## orthorhombic TiSiO$_4$ (titanium orthosilicate) (space group Cmmm, No. 65), -1% axial strain in the [001] direction
GGA-PBE results
remark: without LO-TO splitting
highest Γ-point phonon frequency: 829 cm^-1

## trigonal In$_8$S$_2$Se$_3$Te$_3$ (space group P3m1, No. 156)
PET-OMat-S+D3(BJ) (machine-learned potential) results
remark: without LO-TO splitting
highest Γ-point phonon frequency: 238 cm^-1